Simulation summary

When SiHCl2 adsorbed on Si-terminated MnP-type RhSi(011) (axes b < a < c) precovered with 20.2 Rh per nm² (1.58 nm² cell) is calculated with rev-vdW-DF2, the nearest-neighbour Cl_ads–Rh_surf distance is 2.37 Å, the nearest-neighbour Si_ads–Rh_surf distance is 2.25 Å, the nearest-neighbour H_ads–Rh_surf distance is 1.70 Å, the max. Cl-Si bond length (adsorbate) is 2.33 Å and the adsorbate Si–H bond length is 1.77 Å.